DFT results

formula & symmetry & system & functional & remark & result \\
\hline
TiAlSe & P4/nmm & on the lattice of ZrAlSe & PBEsol+DMFT & - & largest lasting magnetic moment of any d shell in the paramagnetic regime 0.254 μB; largest instantaneous d-shell moment m$_{inst}$ 1.623 μB; quasiparticle mass enhancement 1.215 \\
tetragonal Ba$_2$CuO$_2$F$_2$ & No. 139 & +3.6% shear strain between [110] and [001] & PBEsol+DMFT & - & largest lasting magnetic moment of any d shell in the paramagnetic regime 0.779 μB; largest instantaneous d-shell moment m$_{inst}$ 0.910 μB \\
tetragonal MoGe & No. 129 & - & PBEsol+DMFT & - & largest lasting magnetic moment of any d shell in the paramagnetic regime 0.052 μB; largest instantaneous d-shell moment m$_{inst}$ 1.738 μB; quasiparticle mass enhancement 1.091 \\
tetragonal TaMnIr$_2$ & No. 123 & - & PBEsol+DMFT & - & largest lasting magnetic moment of any d shell in the paramagnetic regime 1.992 μB; largest instantaneous d-shell moment m$_{inst}$ 2.668 μB \\
monoclinic Ni$_3$Cu$_2$Ga & No. 10 & - & PBEsol+DMFT & - & largest lasting magnetic moment of any d shell in the paramagnetic regime 0.103 μB; largest instantaneous d-shell moment m$_{inst}$ 0.982 μB; quasiparticle mass enhancement 1.449 \\
monoclinic MoPt$_2$S$_6$ & No. 12 & - & PBEsol+DMFT & - & largest lasting magnetic moment of any d shell in the paramagnetic regime 1.476 μB; largest instantaneous d-shell moment m$_{inst}$ 2.182 μB \\
tetragonal SrCo$_2$Ge$_2$ & No. 139 & - & PBEsol+DMFT & - & largest lasting magnetic moment of any d shell in the paramagnetic regime 0.158 μB; largest instantaneous d-shell moment m$_{inst}$ 1.401 μB; quasiparticle mass enhancement 1.293 \\
Mn3Zn2Al & Cmmm & - & PBEsol+DMFT & - & largest lasting magnetic moment of any d shell in the paramagnetic regime 3.011 μB; largest instantaneous d-shell moment m$_{inst}$ 3.266 μB \\
face-centered cubic Pd & - & - & PBEsol+DMFT & - & largest lasting magnetic moment of any d shell in the paramagnetic regime 0.131 μB; largest instantaneous d-shell moment m$_{inst}$ 0.735 μB; quasiparticle mass enhancement 1.287 \\
trigonal TaTiN$_2$ & No. 157 & - & PBEsol+DMFT & - & largest lasting magnetic moment of any d shell in the paramagnetic regime 0.086 μB; largest instantaneous d-shell moment m$_{inst}$ 1.427 μB; quasiparticle mass enhancement 1.087 \\
trigonal RhNiCu & No. 156 & - & PBEsol+DMFT & - & largest lasting magnetic moment of any d shell in the paramagnetic regime 0.323 μB; largest instantaneous d-shell moment m$_{inst}$ 1.264 μB; quasiparticle mass enhancement 1.708 \\
TaMo3 & P2/m & - & PBEsol+DMFT & - & largest lasting magnetic moment of any d shell in the paramagnetic regime 0.000 μB; largest instantaneous d-shell moment m$_{inst}$ 1.746 μB; quasiparticle mass enhancement 1.074 \\
RhBr3 & C2/m & - & PBEsol+DMFT & - & largest lasting magnetic moment of any d shell in the paramagnetic regime 0.000 μB; largest instantaneous d-shell moment m$_{inst}$ 1.132 μB \\
FeGaGe & P4/nmm & - & PBEsol+DMFT & - & largest lasting magnetic moment of any d shell in the paramagnetic regime 0.289 μB; largest instantaneous d-shell moment m$_{inst}$ 1.700 μB; quasiparticle mass enhancement 1.381 \\
Sc2Fe3Ir & R-3m & - & PBEsol+DMFT & - & largest lasting magnetic moment of any d shell in the paramagnetic regime 1.096 μB; largest instantaneous d-shell moment m$_{inst}$ 2.060 μB; quasiparticle mass enhancement 2.378 \\
Cs2KCuF6 & Fm-3m & -2.4% biaxial strain in the (111) plane, other dimensions held & PBEsol+DMFT & - & largest lasting magnetic moment of any d shell in the paramagnetic regime 1.790 μB; largest instantaneous d-shell moment m$_{inst}$ 1.838 μB \\
monoclinic MgNbVO$_2$F$_8$ & No. 8 & +3.6% uniaxial strain along [100], other dimensions held & PBEsol+DMFT & - & largest lasting magnetic moment of any d shell in the paramagnetic regime 0.000 μB; largest instantaneous d-shell moment m$_{inst}$ 1.374 μB \\
Sc2MnRu2Sn & P-3m1 & - & PBEsol+DMFT & - & largest lasting magnetic moment of any d shell in the paramagnetic regime 3.122 μB; largest instantaneous d-shell moment m$_{inst}$ 3.347 μB \\
rhombohedral Cd$_2$Mn$_3$SSe$_4$ & No. 160 & - & PBEsol+DMFT & not the ground state & largest lasting magnetic moment of any d shell in the paramagnetic regime 4.819 μB; largest instantaneous d-shell moment m$_{inst}$ 4.837 μB \\
monoclinic NiAu$_2$Ag & No. 8 & - & PBEsol+DMFT & - & largest lasting magnetic moment of any d shell in the paramagnetic regime 0.515 μB; largest instantaneous d-shell moment m$_{inst}$ 1.010 μB; quasiparticle mass enhancement 2.592 \\
trigonal Co$_2$Ga$_2$Ge & No. 164 & - & PBEsol+DMFT & - & largest lasting magnetic moment of any d shell in the paramagnetic regime 0.134 μB; largest instantaneous d-shell moment m$_{inst}$ 1.363 μB; quasiparticle mass enhancement 1.341 \\
hexagonal MnCoGe & P63/mmc & +2.4% biaxial strain in the (10-10) plane & PBEsol+DMFT & - & largest lasting magnetic moment of any d shell in the paramagnetic regime 3.256 μB; largest instantaneous d-shell moment m$_{inst}$ 3.469 μB \\
TaTi2N3 & P63mc & on the lattice of TaW2N3 & PBEsol+DMFT & - & largest lasting magnetic moment of any d shell in the paramagnetic regime 0.207 μB; largest instantaneous d-shell moment m$_{inst}$ 1.404 μB; quasiparticle mass enhancement 1.212 \\
hexagonal Sc$_3$Rh$_2$In$_3$ & No. 189 & - & PBEsol+DMFT & - & largest lasting magnetic moment of any d shell in the paramagnetic regime 0.034 μB; largest instantaneous d-shell moment m$_{inst}$ 1.167 μB; quasiparticle mass enhancement 1.026 \\
rhombohedral InCrO$_2$ & No. 166 & +1.5% biaxial strain in the (11-20) plane & PBEsol+DMFT & - & largest lasting magnetic moment of any d shell in the paramagnetic regime 2.930 μB; largest instantaneous d-shell moment m$_{inst}$ 3.073 μB \\
monoclinic Mg$_5$VO$_6$ & No. 12 & - & PBEsol+DMFT & - & largest lasting magnetic moment of any d shell in the paramagnetic regime 2.922 μB; largest instantaneous d-shell moment m$_{inst}$ 2.993 μB \\
trigonal Fe$_2$Ga$_2$S$_5$ & No. 164 & +2.4% uniaxial strain along [11-20], other dimensions held & PBEsol+DMFT & not the ground state & largest lasting magnetic moment of any d shell in the paramagnetic regime 3.780 μB; largest instantaneous d-shell moment m$_{inst}$ 3.815 μB \\
YTi2Al4 & I4/mmm & - & PBEsol+DMFT & - & largest lasting magnetic moment of any d shell in the paramagnetic regime 0.340 μB; largest instantaneous d-shell moment m$_{inst}$ 1.681 μB; quasiparticle mass enhancement 1.213 \\
orthorhombic Zr$_2$Pd & No. 69 & - & PBEsol+DMFT & - & largest lasting magnetic moment of any d shell in the paramagnetic regime 0.026 μB; largest instantaneous d-shell moment m$_{inst}$ 0.795 μB; quasiparticle mass enhancement 1.010 \\
orthorhombic Hf$_2$NbRh$_6$Zn$_3$ & No. 71 & -2.25% uniaxial strain along [010] & PBEsol+DMFT & - & largest lasting magnetic moment of any d shell in the paramagnetic regime 0.063 μB; largest instantaneous d-shell moment m$_{inst}$ 1.680 μB; quasiparticle mass enhancement 1.088 \\
trigonal Zr$_3$TiIn$_2$C$_2$ & No. 156 & - & PBEsol+DMFT & - & largest lasting magnetic moment of any d shell in the paramagnetic regime 0.029 μB; largest instantaneous d-shell moment m$_{inst}$ 1.547 μB; quasiparticle mass enhancement 1.035 \\
tetragonal NbSi$_2$C$_3$ & No. 119 & - & PBEsol+DMFT & - & largest lasting magnetic moment of any d shell in the paramagnetic regime 0.188 μB; largest instantaneous d-shell moment m$_{inst}$ 1.650 μB; quasiparticle mass enhancement 1.110 \\